Simulation summary

Within HSE06, a neutral V(La) center in La3TlC [Pm-3m] (35-atom cell) is found to have a near-Fermi-level density of states (DOS, window half-width ≈ 0.4 eV) of 0.558 states/eV per atom.
Ba2MgGa7 [P-4m2] was studied in r²SCAN, where its near-Fermi-level density of states (DOS, window half-width ≈ 0.4 eV) equals 0.273 states/eV per atom.
Within PBEsol, a neutral N(i) center in La5Sn3Cl [P63/mcm] (36-atom cell) (remark: doubtful: the average over energy may be far from the value at the Fermi level itself, and can even change the other way) is found to have a near-Fermi-level density of states (DOS, window half-width ≈ 0.4 eV) of 0.773 states/eV per atom.
Within r2SCAN+rVV10, Ni5Al [P-62m] is found to have a near-Fermi-level density of states (DOS, window half-width ≈ 0.4 eV) of 1.065 states/eV per atom, an electron spin polarization in an energy window around E_F of -54.94 % and a largest local spin magnetic moment μ_spin of 0.540 Bohr magnetons.
Within PBEsol, a neutral V(Si) center (next to 4 Si, 2 Ta and 2 Ti) in ZrTiTa2Si8 [Amm2] (36-atom cell) (remark: doubtful: it relaxed to a cell whose proportions differ from the given one's by over 8%) is found to have a near-Fermi-level density of states (DOS, window half-width ≈ 0.4 eV) of 0.348 states/eV per atom.
Within HSE06, a Ga(Ge) center (site 1 of 3) in La2Pd3AgGe4 [C222] (1 in 12) is found to have a near-Fermi-level density of states (DOS, window half-width ≈ 0.4 eV) of 0.380 states/eV per atom.
A Ni(Au) center in UAu2Sn [R-3m] (1 in 16) was studied in PBEsol, where its near-Fermi-level density of states (DOS, window half-width ≈ 0.4 eV) equals 1.679 states/eV per atom, its electron spin polarization in an energy window around E_F equals 0.43 %, its total spin magnetic moment of the cell equals 0.103 Bohr magnetons and its largest local spin magnetic moment μ_spin equals 2.071 Bohr magnetons.
Within r2SCAN+SOC, a Sn(Ru) center in Ti4RuAlN2 [P-6m2] (1 in 4) is found to have a near-Fermi-level density of states (DOS, window half-width ≈ 0.4 eV) of 0.504 states/eV per atom.